r2SCAN with HSE06 band edges predicts that N-site C in antiperovskite Mg3BiN has an E(0/-1) - E_VBM of 0.06 eV and an E_CBM - E(0/-1) of 1.20 eV.
r2SCAN meta-GGA gives the (111) surface of L12 Cu3Al (Pm-3m) (ending in Cu3Al over Cu3Al) a direction-averaged surface stress (tensile positive) of 2.5 N/m.
HSE06 hybrid DFT predicts that Mg-site Sc in anti-bixbyite magnesium nitride has an E(+1/0) - E_VBM of 2.72 eV and an E_CBM - E(+1/0) of 0.03 eV.
r2SCAN meta-GGA gives the (001) surface plane of Ag2GeO3 (silver metagermanate) (P212121, orthorhombic) (top layer Ag, then O) a surface energy of 0.82 J/m^2.
r2SCAN meta-GGA predicts that NdCo2B2 (103) (I4/mmm, tetragonal) (top layer Co, then NdB2) has a direction-averaged surface stress (tensile positive) of 1.1 N/m.
r2SCAN meta-GGA predicts that the (110) surface of Rh2WO6 (P42/mnm) (ending in O (out of 3 O) over 2 O (out of 3 O) and Rh4W2O6) has an E_vac − E_F of 6.21 eV.
r2SCAN meta-GGA gives an isolated As solute atom in CrGe (chromium monogermanide) (P213, cubic) (remark: it replaces Ge) a ΔH_sol at saturation of 0.61 eV and a volume difference relative to the pure host of 1.2 Å³ per solute atom.
r2SCAN+rVV10 with HSE06 band edges gives N on Te's site in BiSbTe3 (P2/m) (site 2n at 0.28 0.5 0.36, in the growth that favours it most) a formation energy with the Fermi level at midgap of 2.98 eV.